Compound, Space group, Method, DOS within ~0.2 eV of EF [states/eV per atom]
SnZrScC, P6_3mc, rVV10, 0.284